Simulation summary

| Crystal | Symmetry | System | observed | Functional | Remark | Enthalpy of formation [eV/atom] |
|---|---|---|---|---|---|---|
| cadmium chloride | R-3m, #166 | - | formation enthalpy = -391.5 kJ/mol, or -1.353 eV/atom (C19, 298.15 K) | DFT (LDA) | - | -1.49 |
| Tb2Ni12As7 | P-6, #174 | - | - | DFT-PBE | - | -0.54 |
| SnSi7C4Ge4 | P3m1, #156 | - | - | DFT-PBEsol | - | 0.27 |
| selenium monosulfide | P1, #1 | P1-ordered, unlike-pair fraction 33% | - | r2SCAN+D3(BJ) | doubtful: it includes the strain energy of another functional's geometry | -0.01 |
| LaTiO2Se | P4/mmm, #123 | - | - | r2SCAN+rVV10 | doubtful: it includes the strain energy of another functional's geometry | -2.62 |
| GaAlP2 | P-4m2, #115 | - | - | optB88-vdW | - | -0.59 |
| WGe2SiO8 | P3m1 | - | - | DFT-r2SCAN | doubtful: it includes the strain energy of another functional's geometry | -1.77 |
| aluminum arsenate | P-421m, #113 | - | AlAsO4 (P3121): formation enthalpy = -1431.1 kJ/mol (298.15 K) | DFT-r2SCAN | doubtful: it includes the strain energy of another functional's geometry | -2.09 |
| TaNb2P3 | P-3m1 | - | - | DFT (LDA) | doubtful: it includes the strain energy of another functional's geometry | -0.63 |
| ReSnTe4 | P3m1, #156 | - | - | LAK | doubtful: it includes the strain energy of another functional's geometry | 0.27 |
| GeSi4C5 | I-4m2, #119 | - | - | DFT-r2SCAN | doubtful: it includes the strain energy of another functional's geometry | -0.22 |
| rutile ZnF2 | P42/mnm | - | formation enthalpy = -764 kJ/mol (298 K) | DFT-PBEsol | - | -2.30 |